| Crystal | Space group | System | Functional | Result |
|---|---|---|---|---|
| V6Cr5Zn | Immm, No. 71 | - | HISS | near-Fermi-level density of states (DOS, window half-width ≈ 0.4 eV) 0.624 states/eV per atom |
| YZnPb | P63/mmc | -0.75% biaxial strain in the (11-20) plane | r2SCAN+rVV10+SOC | near-Fermi-level density of states (DOS, window half-width ≈ 0.4 eV) 0.169 states/eV per atom; energy relative to the unstrained structure 1.074 meV atom⁻¹; average in-plane stress (tensile positive) -0.982 GPa |
| TaMo3O8 | R-3, No. 148 | - | MS0 | near-Fermi-level density of states (DOS, window half-width ≈ 0.4 eV) 0.241 states/eV per atom; spin polarization ratio near the Fermi energy 99.37 %; highest spin magnetic moment among all atomic sites 2.079 Bohr magnetons |
| Ca4Ir2PdPtN4 | Fmmm, No. 69 | - | BLYP | near-Fermi-level density of states (DOS, window half-width ≈ 0.4 eV) 0.368 states/eV per atom |